Simulation summary

MgZnO2 (P4/mmm), -1.5% uniaxial strain along [110] by rigid-ion Morse (force field) => average volume per atom 9.2 Å^3/atom